Computed values

## ordered Cd0.4Hg0.2Zn0.4S (space group R3m)
DFT (PBE) results
E_form: -0.57 eV per atom

## InSbSTe2 (space group R3m), ultrathin sheet, layer number N = 1
PBEsol+D3(BJ) results
E_form: -0.10 eV per atom

## InGa2Sb3Te9, sheet
PET-MAD-S 1.6 (machine-learned potential) results
E_form: -0.20 eV per atom

## CdInGaSe4 (space group I-4)
revPBE results
E_form: -0.64 eV per atom

## ordered In0.4Ga0.2Al0.4Sb (space group Imm2)
PET-MAD-S 1.6+D3(BJ) (machine-learned potential) results
E_form: -0.20 eV per atom

## ordered In0.5Ga0.5Se (space group Pm), ultrathin sheet, layer number N = 1
PBE+D3(BJ) results
E_form: -0.45 eV per atom

## AgAlW2O8 (space group P2/c)
SCAN results
remark: doubtful: it includes the strain energy of another functional's geometry
E_form: -2.26 eV per atom

## La2SSe2 (space group P-6m2)
DFT (PBE) results
E_form: -1.81 eV per atom